{"compound": "In2Au", "space_group": "Fm-3m, no. 225", "system": "biaxial ε_∥ = +1%, (110) plane", "method": "DFT-r2SCAN", "remark": "without LO-TO splitting", "highest zone-center phonon [cm-1]": 117}
{"compound": "Al3In2P4Sb", "space_group": "R3m, no. 160", "system": "biaxial ε_∥ = -1%, (11-20) plane", "method": "DFT-HSE06", "strain normal to the (11-20) plane [%]": 0.663}